Computed values

DFT (r2SCAN) predicts that CuSnIrS4 [Imma] has a C11 of 157 GPa, a C12 of 51.5 GPa, a C13 of 65.7 GPa, a C22 of 184 GPa, a C23 of 69.1 GPa and a C33 of 150 GPa. r2SCAN+rVV10 predicts that KAuPaTe4 [P21/m] has a formation energy of -0.79 eV/atom. r2SCAN+rVV10 gives C8H10Cl2N6Zn [C2/c] a bandgap pressure coefficient α_P of -158 meV/GPa, a computed dE_g/d ln V of 2.01 eV, a computed volume deformation potential of the minimum direct band gap of 1.73 eV and a K of 12.7 GPa. hybrid DFT (HSE06) gives MgGaN [P4/nmm] a computed band gap of 0.00 eV. r2SCAN+U predicts that YNi(SO4)(OH)3 [Pnma] has an electron occupation of the 3p subshell per sulfur atom of 1.2, a barycentre of the filled part of the S 3p band referenced to the valence band edge E_v of -7.18 eV, an electron occupation of the 2p subshell per oxygen atom of 5.0 and a barycentre of the filled part of the O 2p band referenced to the valence band edge E_v of -3.62 eV. DFT (r2SCAN) gives FeAl2 [Cmcm] a ρλ along the worst axis of 26.8 ×10⁻¹⁶ Ω m² and a transport spin polarization P_t of 53 %. DFT (r2SCAN) predicts that Sr2(AsO4)Br [Pbcm] has an energy spacing of the two uppermost valence bands of 0.00 eV. DFT (r2SCAN) gives YAgGe2 [P21/m] a first-neighbor distance r(Ge–Ge) of 2.44 Å, an Ag–Ge nearest-neighbor distance of 2.65 Å and an Y–Ge nearest-neighbor distance of 2.90 Å.